We ran PET-MAD-S 1.6 (machine-learned potential) on CuAg₃Hg₂Sn₂Te₈ [C2] and found that its bulk modulus is 43 GPa.
We ran DFT (PBEsol) on BaFeTeO6 [P312] (remark: doubtful) and found that its bulk modulus is 101 GPa.
We ran SevenNet-0 (machine-learned potential) on Fe₃Al₂B₂ [Cmmm] and found that its bulk modulus is 239 GPa.
When L10 FeNi is calculated with EAM (force field), the bulk modulus is 345 GPa.
We ran PET-OMat-S (machine-learned potential) on SrCaMg₂Ag₄ [Pmm2] and found that its bulk modulus is 29 GPa.
We ran Stillinger-Weber (force field) on Zn4SeSTe2 [I-4] and found that its bulk modulus is 83 GPa.
When BeCd₂ZnS₄ [R3m] is calculated with DFT (PBEsol), the bulk modulus is 69 GPa.
We ran DFT (PBEsol) on CoPt [P4/nmm] and found that its bulk modulus is 257 GPa.
When CrAlSe3 [P21/m] is calculated with rVV10, the bulk modulus is 30 GPa.
We ran MACE-MPA-0 (machine-learned potential) on Fe₇PtNi₆ [P4/mmm] and found that its bulk modulus is 178 GPa.
When CaZrNb₂O₈ [I4̄m2] is calculated with DFT (PBEsol), the bulk modulus is 141 GPa.
We ran MACE-MPA-0 (machine-learned potential) on Ti₂Zn₅Si [Pbam] and found that its bulk modulus is 122 GPa.
When ZnHg₂Se₃ [Cm] is calculated with DFT (PBEsol), the bulk modulus is 55 GPa.
We ran DFT (PBEsol) on AgCu₆ [R3̄] and found that its bulk modulus is 158 GPa.
We ran PET-MAD-S 1.6 (machine-learned potential) on wurtzite SiGe [P63mc] and found that its bulk modulus is 80 GPa.
We ran DFT (PBEsol) on Ta₄Nb₅W [Amm2] and found that its bulk modulus is 205 GPa.
We ran SevenNet-0 (machine-learned potential) on In₃AlP₂As₂ [Fmm2] and found that its bulk modulus is 56 GPa.
When Co₄Pd₃Pt [Cm] is calculated with PET-OMat-S (machine-learned potential), the bulk modulus is 174 GPa.
We ran PET-OMat-S (machine-learned potential) on ScCuIn [P6₃/mmc] and found that its bulk modulus is 80 GPa.
We ran DFT (PBEsol) on RaCd₂As₂ [P3̄m1] and found that its bulk modulus is 50 GPa.
We ran hybrid DFT (HSE06) on MnIn [P4/mmm] (remark: doubtful) and found that its bulk modulus is 59 GPa.
We ran MACE-MPA-0 (machine-learned potential) on NiCu2Al [I4/mmm] and found that its bulk modulus is 141 GPa.
We ran DFT (PBEsol) on CaPd2Au4 [I4/mmm] and found that its bulk modulus is 136 GPa.
When ZrNbSn [I4/mmm] is calculated with DFT (PBEsol), the bulk modulus is 136 GPa.
We ran MACE-MPA-0 (machine-learned potential) on ZrCoZn [P6̄2m] and found that its bulk modulus is 129 GPa.
When Pd2Si [P-62m] is calculated with MACE-MPA-0 (machine-learned potential), the bulk modulus is 173 GPa.
When LaCoRhPt₃ [Imma] is calculated with SevenNet-0 (machine-learned potential) (remark: not the ground state), the bulk modulus is 157 GPa.
We ran DFT (PBEsol) on AgAuPdSn [P3m1] and found that its bulk modulus is 114 GPa.
When Zr₄RhGa [I422] is calculated with PET-OMat-S (machine-learned potential), the bulk modulus is 110 GPa.
We ran MACE-MPA-0 (machine-learned potential) on Sc₂IrCrO₈ [Cmmm] and found that its bulk modulus is 162 GPa.
We ran hybrid DFT (HSE06) on SrCaPt₆Ga₄ [P6/mmm] and found that its bulk modulus is 142 GPa.
When ScAsS₃ [P2₁/m] is calculated with HSE06+D3(BJ), the bulk modulus is 44 GPa.